When C on O's site next to Sc on Zr's site in monoclinic ZrO2 (space group P21/c) (charge +1, spin 1, on the O site with 3 Zr at a mean 2.09 Å, about C1 symmetry, nucleus: Zr with 6 O at 2.04 to 2.33 Å and 1 C at 2.46 Å, 2.46 Å from the atom with the most spin) is calculated with r2SCAN on HSE06 geometries, the net spin within the atom's Voronoi cell is 0.089 electrons.